Computed values

RPBE ΔSCF on r2SCAN+rVV10 geometries predicts that a Ti atom (bonded to 4 Cl, and to Ru of the surface) of intact adsorbed TiCl4 on clean Ru(0001) (areal coverage of 0.99 per square nanometer) (remark: not checked against measurements; less sure for a transition metal in a compound) has a Ti 2p3/2 BE shift from Ti with 4 bonded Cl neighbors in TiCl$_{4}$ vapor (WF of the adsorbate-free surface added) of -5.19 eV. HISS gives an oxygen vacancy near the a-Al$_{2}$O$_{3}$/β-Ga$_{2}$O$_{3}$(-201) interface (a-Al$_{2}$O$_{3}$ side, 3.4 Å from interface 2, site with 3 Al nearest neighbors) (remark: one site in one model; a metastable level in HSE06; the same calculation in HSE06 missed its lab check) a (+1/0) defect level above E$_{V}$ of β-Ga$_{2}$O$_{3}$ of 4.67 eV.